HISS gives a Si dangling-bond center (•Si≡N3) with its Si replaced by As near the interface between SiO2 and the underlying Si3N4 (z = 6.8 Å into amorphous Si3N4, with z = 0 at interface 1) (remark: one site in one model; not checked against measurements) a passivation reaction energy (negative if exothermic) exchanging atoms with grey As and Si (Fermi level at mid-gap of amorphous Si3N4) of 3.00 eV.